DFT results

Calculations on Ag$_6$P$_2$Te$_7$S [Pm, No. 6] with PBEsol yield a volume per atom of 28.3 Å³ per atom. Calculations on Cu$_2$VSeS$_3$ [Cm, No. 8] with rev-vdW-DF2 yield a volume per atom of 20.9 Å³ per atom. With MACE-MPA-0 (machine-learned potential), we obtain for BaScCuTe$_3$ [Cmcm, No. 63] a volume per atom of 29.8 Å³ per atom. Calculations on ScAgTiSe4 [Imma] with r²SCAN yield a volume per atom of 23.8 Å³ per atom. With PBEsol, we obtain for Hf3Mn3GaSb2 [P-62m] a volume per atom of 18.2 Å³ per atom. With r2SCAN+D3(BJ), we obtain for Li$_2$H$_6$S$_3$O [Cm, No. 8] a volume per atom of 13.2 Å³ per atom. With PBEsol, we obtain for HfZrGe$_2$ [Pmc2$_1$, No. 26] a volume per atom of 18.1 Å³ per atom. Calculations on Ba2Cu2O3 [C2/m] with MACE-MPA-0 (machine-learned potential) yield a volume per atom of 21.9 Å³ per atom. Calculations on Zr$_8$Cu$_2$FeNi [P422, No. 89] with LDA yield a volume per atom of 17.4 Å³ per atom. Calculations on TaNb$_5$In$_2$ [I4/mmm, No. 139] with PBEsol yield a volume per atom of 18.4 Å³ per atom. Calculations on NbIr$_2$ [I4$_1$/amd, No. 141] with OFR2 yield a volume per atom of 15.1 Å³ per atom. With PBEsol+D3(BJ), we obtain for Mg2InCuAl3Ge2 [Amm2] a volume per atom of 17.1 Å³ per atom. Calculations on Zr$_6$Al$_2$InN$_3$ [Cmcm, No. 63] with r²SCAN yield a volume per atom of 16.8 Å³ per atom. Calculations on ZrTaSn$_2$Se$_8$ [P2/m, No. 10] with rVV10 yield a volume per atom of 26.5 Å³ per atom. With MACE-MPA-0 (machine-learned potential), we obtain for RbCO [Fmmm, No. 69] a volume per atom of 19.5 Å³ per atom. Calculations on NiAlPb [F$\bar{4}$3m, No. 216] with EAM (force field) yield a volume per atom of 21.8 Å³ per atom.